Within BLYP, BaCaAu2Sb2 in P-3m1 (remark: doubtful: it includes the strain energy of another functional's geometry) is found to have a formation energy of -0.90 eV/atom.

Cs3KS2 in P-4m2 was studied in vdW-DF, where its formation energy equals -1.37 eV/atom.

Within SCAN+rVV10, In2Al5As4Bi3 in R3m (remark: doubtful: it includes the strain energy of another functional's geometry) is found to have a formation energy of -0.21 eV/atom.

MgAu2GeS2Se2 in C2 was studied in r2SCAN+D3(BJ) (remark: doubtful: it includes the strain energy of another functional's geometry), where its formation energy equals -0.55 eV/atom.

Within LAK, Rb2PbZnF6 in Fm-3m (remark: doubtful: it includes the strain energy of another functional's geometry) is found to have a formation energy of -2.92 eV/atom.

Within WC, Pb2Te5 in C2/m (remark: doubtful: it includes the strain energy of another functional's geometry) is found to have a formation energy of -0.05 eV/atom.

SrAu2 in Fd-3m was studied in MS-PBEl, where its formation energy equals -0.60 eV/atom.

Cs2K2BeAs2 in R-3m was studied in PET-MAD-S 1.6 (machine-learned potential), where its formation energy equals -0.55 eV/atom.

Within MACE-MPA-0 (machine-learned potential), IrPtCu in P4/nmm is found to have a formation energy of -0.04 eV/atom.

Within LAK, In2Ga2BAs5 in I-4m2 (remark: doubtful: it includes the strain energy of another functional's geometry) is found to have a formation energy of -0.19 eV/atom.

Within OFR2, Sc3Ga in I4/mmm is found to have a formation energy of -0.28 eV/atom.

Within GAM, Cs5CuO2Te in P4/mmm is found to have a formation energy of -0.86 eV/atom.

Ca2Rh3Pt2B4 in Fmmm was studied in r2SCAN+rVV10, where its formation energy equals -0.62 eV/atom.

CsPb2F5 in I4/mmm was studied in rev-vdW-DF2, where its formation energy equals -2.59 eV/atom.

Within HSE06, Sc3AlSi2 in Immm is found to have a formation energy of -0.76 eV/atom.

Within r2SCAN, NaBeSb in P-6m2 is found to have a formation energy of -0.27 eV/atom.

CsAlO2 in I41/amd was studied in LDA, where its formation energy equals -2.97 eV/atom.

Within PET-MAD-S 1.6 (machine-learned potential), Zr2PdAs3 in P-4m2 is found to have a formation energy of -0.94 eV/atom.

PdPtNi2Te8 in C2/m was studied in r2SCAN+D3(BJ), where its formation energy equals -0.31 eV/atom.

Within HSE06, MgSc3Co2 in P4/mmm is found to have a formation energy of -0.41 eV/atom.

In4Co in I4/mmm was studied in WC, where its formation energy equals 0.14 eV/atom.

KAlO2 in I-42d was studied in r2SCAN+D3(BJ), where its formation energy equals -2.85 eV/atom. Experiment gives KAlO2 (Pbca) a formation enthalpy of -1141 kJ/mol (298 K).

Within SevenNet-l3i5+D3(BJ) (machine-learned potential), Sr2ZnO3 in Imm2 (remark: doubtful) is found to have a formation energy of -2.34 eV/atom.

Al2ZrTi in P4mm was studied in r2SCAN, where its formation energy equals -0.21 eV/atom.

In5Al2Sb7 in R3m was studied in HSE06 (remark: doubtful: it includes the strain energy of another functional's geometry), where its formation energy equals -0.23 eV/atom.

MgSiO3 in Ibam was studied in r2SCAN-L (remark: doubtful: it includes the strain energy of another functional's geometry), where its formation energy equals -2.88 eV/atom. In the lab, MgSiO3 (Pbca) shows a formation enthalpy of -1546 kJ/mol (298 K).

GdAuZn2Ga in I-4m2 was studied in SevenNet-l3i5 (machine-learned potential), where its formation energy equals -0.48 eV/atom.

AlGaS2Te in Cc was studied in r2SCAN, where its formation energy equals -0.88 eV/atom.

Within MACE-MPA-0 (machine-learned potential), Y4GeO8 in C2/m is found to have a formation energy of -3.17 eV/atom.

Within HSE06, Ti2MnVPt4 in Cmmm is found to have a formation energy of -0.95 eV/atom.

Zn2Al2Se5 in P-3m1 was studied in rVV10, where its formation energy equals -0.65 eV/atom.

Within vdW-DF2, TaWMo2N4 in P-3m1 (remark: doubtful: it includes the strain energy of another functional's geometry) is found to have a formation energy of -0.50 eV/atom.